DFT results

vdW-DF3-opt1 predicts that Ta3V2Mo3 (010) (Immm, No. 71) (11.2 Å film) has a mean density of states in a window of roughly ±0.2 eV centred on E_F of 0.970 states/eV per atom.
PET-OMAD-S (machine-learned potential) gives CaLa2Ag2Al7 (R3m, No. 160) an average volume per atom of 20.3 Å³/atom.
WC gives Ni3AgSn3 (010) (Cm, No. 8) (4.1 Å film) a mean density of states in a window of roughly ±0.2 eV centred on E_F of 0.867 states/eV per atom.
r²SCAN predicts that Sc4HfN4 (10-11) (R-3m, No. 166) (11.0 Å film) has a work function φ of 3.42 eV.
r²SCAN predicts that N at the O position (3-fold site) in LaAlGeO5 (C2/c, No. 15) (1 in 20) has a substitution energy E_sub of 5.47 eV.
GGA-PBEsol predicts that L12 Fe3Ni (111) (4.0 Å film) has a calculated bandgap of 0.00 eV.
r²SCAN gives Hg at the In position (6-fold site) in brownmillerite Sr2In2O5 (1 in 8) (remark: doubtful: two programs disagree under PBEsol) a net μ_spin per cell of 1 μ_B.
rVV10 predicts that Sn2HfF8 (C2/m, No. 12) has a mean layer spacing of 4.731 Å.
GGA-PBEsol gives the (100) surface of La2Au2Al (P4/mbm) (11.8 Å film) a γ_surf of 1.20 J/m2.
HSE06 gives a neutral Te vacancy (site 2 of 2) in La6Sb2AsTe3 (P-1) (36-atom cell, from the pure elements) (remark: doubtful: it includes the strain energy of another functional's geometry) a ΔE_f of 4.32 eV.
RPA@r²SCAN predicts that SbH4Br (P4/nmm, No. 129) has an enthalpy of formation of 0.08 eV atom⁻¹.
HSE06 gives Ba3CaMg (001) (Cmcm, No. 63) (12.5 Å film) a mean density of states in a window of roughly ±0.2 eV centred on E_F of 1.206 states/eV per atom.